DFT results

crystal & case & method & remark & ΔE$_{ads}$ before reaction (negative if bound) [eV] & ΔE$_{rxn}$ (separated reactants → separated products) [eV] & ΔE from separated reactants to adsorbed products, prior to desorption [eV] & E$_{des}$ of the gaseous product [eV] \\
\hline
HfF$_4$(100) & ligand transfer F* + Ga(CH3)3 → CH3* + GaF(CH3)2, which hands CH3 to a top Hf atom (originally bonded to 6 F), 1.52 nm² surface cell & RPBE//r2SCAN+rVV10 & not checked against measurements & 0.29 & 1.03 & 0.30 & 0.73 \\